Computed values

r²SCAN+rVV10 predicts that amorphous Ta48Hf29Mg23 oxide (remark: a learned potential made the glass) has a dens. of 7.716 g/cm^3, an E-modulus of 117 GPa, a mean coordination of the cations of 5.79, an average bond length d_avg of 2.030 Å and an E_form of -3.23 eV/atom.